Calculated properties

Task: estimate the r2SCAN+rVV10 result for BrCs2PrTe2 (P-3m1).
Answer: average volume per atom 43.0 Å³/atom